DFT results

CoCuAl3 (P3m1) by revPBE (remark: doubtful: it includes the strain energy of another functional's geometry) -> heat of formation -0.36 eV/atom